Simulation summary

crystal, symmetry, case, functional, result
NaGeB3, R-3m, -, r2SCAN meta-GGA, volume per atom 12 Å3/atom
ZnGa2SiAs4, I-42m, carriers: electrons, "full matrix elements in PBEsol, on HSE06's bands", electron mobility μe (full matrix elements) 2300 cm2/V·s